a Ge dangling bond (backed by two Ge and one Si) near the interface of SiO2 on relaxed Si0.25Ge0.75(001), 0.5 Å into the Si0.25Ge0.75 from interface 2, total charge 0, reaction: Ge-H → bare Ge + H in a nearby bond by RPBE + transition-state theory with a kT/h prefactor (remark: one path at one site in one model; more than one step, with one saddle converged; the same calculation in HSE06 missed its lab check) → lg(kf/s⁻¹), ZPE-corrected, at 125 °C -8.8, lg(kf/s⁻¹), ZPE-corrected, at 400 °C 0.3, zero-point-corrected log10 of the reverse reaction rate in s⁻¹ at 125 °C 6.0, zero-point-corrected log10 of the reverse reaction rate in s⁻¹ at 400 °C 9.0